Task: estimate the r²SCAN+rVV10 result for a surface Hf atom (bonded to 7 O; 1.5 Å below the adsorbate-free surface's top heavy atom) beside intact adsorbed SF6 on hydroxylated monoclinic HfO2(-111), with 2.3 terminal OH and 2.3 bridging OH per nm² (coverage 0.76 per nm²).
Answer: min. Hf-O bond distance 2.10 Å and longest Hf–O bond length 2.29 Å